{"compound": "Fe2Ni5Ga", "space_group": "Fmmm", "system": "(110) surface", "method": "PET-MAD, on structures that it relaxed and DFT didn't", "remark": "on (110), O next to Fe, H to Ni", "energy of H2O's fragments side by side by a learned potential, which relaxed the structures [eV]": -1.00}
{"compound": "TiNb3C4", "space_group": "Cmmm, No. 65", "system": "(201)-oriented surface", "method": "PET-MAD, on structures that it relaxed and DFT didn't", "remark": "on (201), O next to Ti, H to C", "energy of H2O's fragments side by side by a learned potential, which relaxed the structures [eV]": -0.36}
{"compound": "HfCo3Si2", "space_group": "Pmmn, No. 59", "system": "(001)-oriented surface", "method": "PET-MAD, on structures that it relaxed and DFT didn't", "remark": "on (001), O next to Hf, H to Co", "energy of H2O's fragments side by side by a learned potential, which relaxed the structures [eV]": -2.18}
{"compound": "Ti4TaIr", "space_group": "C2/m", "system": "(010) surface", "method": "PET-MAD, on structures that it relaxed and DFT didn't", "remark": "on (010), next to Ti", "energy of H2O's fragments side by side by a learned potential, which relaxed the structures [eV]": -3.26}
{"compound": "Li2HfN2", "space_group": "P-3m1, No. 164", "system": "(0001)-oriented surface", "method": "PET-MAD, on structures that it relaxed and DFT didn't", "remark": "on (0001), O next to Li, H to N", "energy of H2O's fragments side by side by a learned potential, which relaxed the structures [eV]": -1.72}
{"compound": "AlIr2O6", "space_group": "P42/mnm", "system": "(110) surface", "method": "PET-MAD, on structures that it relaxed and DFT didn't", "remark": "on (110), O next to Ir, H to O", "energy of H2O's fragments side by side by a learned potential, which relaxed the structures [eV]": -2.29}
{"compound": "Fe3PdSb8", "space_group": "P2/m, No. 10", "system": "(110)-oriented surface", "method": "PET-MAD, on structures that it relaxed and DFT didn't", "remark": "on (110), next to Fe and Sb", "energy of H2O's fragments side by side by a learned potential, which relaxed the structures [eV]": 0.20}
{"compound": "CaHf2Ir3", "space_group": "P4/mmm, No. 123", "system": "(001)-oriented surface", "method": "PET-MAD, on structures that it relaxed and DFT didn't", "remark": "on (001), O next to Ca, H to Ca and Ir", "energy of H2O's fragments side by side by a learned potential, which relaxed the structures [eV]": -1.96}